First-principles data

Within r2SCAN, with a whole hole, Fe<sub>8</sub>Nb<sub>3</sub>Zr [#115] (element: Fe, hole: whole) is found to have a X-ray absorption cross section at the first maximum of the iron K edge in the full-core-hole approximation of 0.0318 Mb.